When Ta(HI)NI adsorbed on the N termination of epsilon-TaN(10-11) is calculated with rev-vdW-DF2 (remark: some starts fell apart, so it may be short-lived), the shortest Ta–N bond length between adsorbate and surface is 2.19 angstrom, the minimum Ta-Ta bond length between adsorbate and surface is 2.72 angstrom, the shortest I–Ta bond length between adsorbate and surface is 2.90 angstrom, the shortest N–Ta bond length between adsorbate and surface is 2.08 angstrom, the maximum Ta-I bond length within the adsorbate is 2.90 angstrom and the I–H bond length in the adsorbate is 1.69 angstrom.